aqueous conversion of [TeO2(H3SiO4)(OH)3]²⁻ (octahedral, singlet, ligand bound by 1 O, protonated at O ×3) to [TeO(H2SiO4)(OH)4]²⁻ (octahedral, singlet, ligand bound by 1 O, protonated at O ×2), balanced by liquid water; ligand, in any protonation state: silicate by ωB97M-V/SMD//B3LYP-D4 with no outer waters (remark: not checked against measurements) → standard Gibbs energy change at 25 °C 5.0 kJ/mol
aqueous conversion of [TeO2(C2H4NO2)2(OH)]⁻ (distorted octahedral, singlet, ligand bound by 2 amine N and 1 carboxyl O) to [TeO(C2H4NO2)2(OH)3]⁻ (octahedral, singlet, ligand bound by 2 amine N), balanced by liquid water; ligand, in any protonation state: glycinate by LC-ωPBE-D3(BJ)/SMD//B3LYP-D4 with no outer waters (remark: not checked against measurements) → standard Gibbs energy change at 25 °C 5.7 kJ/mol
aqueous conversion of [Y(C6H4O7)(H2O)5]⁻ (dodecahedral, singlet, ligand bound by 1 alcohol O and 2 carboxyl O) to [Y(C6H5O7)(OH)(H2O)3]⁻ (capped trigonal prismatic, singlet, ligand bound by 1 alcohol OH and 2 carboxyl O, protonated at coordinated alcohol O), balanced by liquid water; ligand, in any protonation state: citrate by r2SCAN-D4/SMD//B3LYP-D4 with no outer waters (remark: not checked against measurements) → standard Gibbs energy change at 25 °C -2.6 kJ/mol
aqueous conversion of [Sc(C2HO4)(H2O)5]²⁺ (distorted pentagonal bipyramidal, singlet, ligand bound by 2 carboxyl O, protonated at carboxyl O) to [Sc(C2HO4)(H2O)7]²⁺ (dodecahedral, singlet, ligand bound by 1 carboxyl O, protonated at carboxyl O), balanced by liquid water; ligand, in any protonation state: oxalate by PBE0-D3(BJ)/SMD//B3LYP-D4 with no outer waters (remark: not checked against measurements) → standard Gibbs energy change at 25 °C 40.3 kJ/mol
aqueous conversion of [Fe(C5H11NO2S)(OH)(H2O)4]²⁺ (octahedral, sextet, ligand bound by 1 carboxyl O, protonated at amine N) to [Fe(C5H11NO2S)(OH)(H2O)2]²⁺ (octahedral, sextet, ligand bound by 1 amine N, 1 carboxyl O and 1 thioether S, protonated at carboxyl O), balanced by liquid water; ligand, in any protonation state: L-methioninate by LC-ωPBE-D3(BJ)/SMD//B3LYP-D4 with no outer waters (remark: not checked against measurements) → standard Gibbs energy change at 25 °C -6.2 kJ/mol
the aqueous conversion of [Mn(C6H4O2)2(H2O)]²⁻ (trigonal bipyramidal, sextet, ligand bound by 4 phenolic O) to [Mn(C6H4O2)2]²⁻ (tetrahedral, sextet, ligand bound by 4 phenolic O), balanced by liquid water; ligand, in any protonation state: catecholate by ωB97M-V/SMD//B3LYP-D4 with 12 explicit outer waters and a learned potential's vibrations (remark: not checked against measurements; unsure by about 10 kJ/mol) → standard Gibbs energy change at 25 °C 30.0 kJ/mol
aqueous conversion of [Co(H3SiO4)2(H2O)4]⁺ (octahedral, singlet, ligand bound by 2 O, protonated at O ×6) to [Co(H3SiO4)2(H2O)4]⁺ (octahedral, quintet, ligand bound by 2 O, protonated at O ×6), ligand, in any protonation state: silicate by PBE0-D3(BJ)/SMD//B3LYP-D4 with no outer waters (remark: not checked against measurements) → standard Gibbs energy change at 25 °C -32.9 kJ/mol
aqueous conversion of [Ti(C2O4)3]²⁻ (distorted octahedral, singlet, ligand bound by 6 carboxyl O) to [Ti(C2HO4)(C2O4)2(OH)]²⁻ (octahedral, singlet, ligand bound by 5 carboxyl O, protonated at carboxyl O), balanced by liquid water; ligand, in any protonation state: oxalate by LC-ωPBE-D3(BJ)/SMD//B3LYP-D4 with no outer waters (remark: not checked against measurements) → standard Gibbs energy change at 25 °C 23.6 kJ/mol
aqueous conversion of [Zr(C3H2O4)(OH)(H2O)4]⁺ (distorted pentagonal bipyramidal, singlet, ligand bound by 2 carboxyl O) to [Zr(C3H2O4)(OH)(H2O)3]⁺ (octahedral, singlet, ligand bound by 2 carboxyl O), balanced by liquid water; ligand, in any protonation state: malonate by r2SCAN-D4/SMD//B3LYP-D4 with no outer waters (remark: not checked against measurements) → standard Gibbs energy change at 25 °C 11.2 kJ/mol
aqueous conversion of [Cd(C4H5O6)(H2O)6]⁺ (capped trigonal prismatic, singlet, ligand bound by 1 carboxyl O, protonated at alcohol O ×2 and carboxyl O) to [Cd(C4H5O6)(H2O)4]⁺ (octahedral, singlet, ligand bound by 2 carboxyl O, protonated at alcohol O ×2 and carboxyl O), balanced by liquid water; ligand, in any protonation state: L-tartrate by LC-ωPBE-D3(BJ)/SMD//B3LYP-D4 with no outer waters (remark: not checked against measurements) → standard Gibbs energy change at 25 °C -24.7 kJ/mol
the aqueous conversion of [Ce(HPO4)(H2PO4)(H2O)4] (distorted pentagonal bipyramidal, doublet, ligand bound by 3 phosphoryl O, protonated at phosphoryl O ×3) to [Ce(HPO4)(H2PO4)(H2O)7] (tricapped trigonal prismatic, doublet, ligand bound by 2 phosphoryl O, protonated at phosphoryl O ×3), balanced by liquid water; ligand, in any protonation state: phosphate by ωB97M-V/SMD//B3LYP-D4 with no outer waters (remark: not checked against measurements) → standard Gibbs energy change at 25 °C 16.6 kJ/mol
the aqueous conversion of [Cr(C10H12N2O8)]⁻ (distorted octahedral, quartet, ligand bound by 2 amine N and 4 carboxyl O) to [Cr(C10H12N2O8)(H2O)]⁻ (octahedral, quartet, ligand bound by 2 amine N and 3 carboxyl O), balanced by liquid water; ligand, in any protonation state: ethylenediaminetetraacetate by ωB97M-V/SMD//B3LYP-D4 with no outer waters (remark: not checked against measurements) → standard Gibbs energy change at 25 °C 25.4 kJ/mol
the aqueous conversion of [Co(C3H2O4)(OH)(H2O)3] (octahedral, singlet, ligand bound by 2 carboxyl O) to [Co(C3H2O4)(OH)(H2O)3] (octahedral, quintet, ligand bound by 2 carboxyl O), ligand, in any protonation state: malonate by PBE0-D3(BJ)/SMD//B3LYP-D4 with no outer waters (remark: not checked against measurements) → standard Gibbs energy change at 25 °C -15.3 kJ/mol
aqueous conversion of [B(C2H3O2)2(OH)(H2O)] (tetrahedral, singlet, ligand bound by 2 carboxyl O) to [B(C2H3O2)(C2H4O2)(OH)2] (tetrahedral, singlet, ligand bound by 2 carboxyl O, protonated at carboxyl O), balanced by liquid water; ligand, in any protonation state: acetate by LC-ωPBE-D3(BJ)/SMD//B3LYP-D4 with no outer waters (remark: not checked against measurements) → standard Gibbs energy change at 25 °C -4.5 kJ/mol
aqueous conversion of [Hg(C2H4NO2)2(H2O)2] (distorted octahedral, singlet, ligand bound by 2 amine N and 2 carboxyl O) to [Hg(C2H4NO2)2(H2O)] (seesaw, singlet, ligand bound by 2 amine N and 1 carboxyl O), balanced by liquid water; ligand, in any protonation state: glycinate by LC-ωPBE-D3(BJ)/SMD//B3LYP-D4 with no outer waters (remark: not checked against measurements) → standard Gibbs energy change at 25 °C -3.9 kJ/mol
aqueous conversion of [Sn(C2O4)2(H2O)2] (octahedral, singlet, ligand bound by 4 carboxyl O) to [Sn(C2O4)2(H2O)3] (pentagonal bipyramidal, singlet, ligand bound by 4 carboxyl O), balanced by liquid water; ligand, in any protonation state: oxalate by PBE0-D3(BJ)/SMD//B3LYP-D4 with no outer waters (remark: not checked against measurements) → standard Gibbs energy change at 25 °C 17.2 kJ/mol